DFT results

HfNI in P4/nmm was studied in r2SCAN+D4, where its net moment equals 0.00 μB/atom. Within HSE (33% exact exchange) defect energies in mass action, AlAs with 45% GaAs, doped with 10^18.5 cm⁻³ Be, grown at 700 °C with anion share 0.5 is found to have a log10 of the holes per cm³ of 18.33 and a supersaturation of -0.165 eV.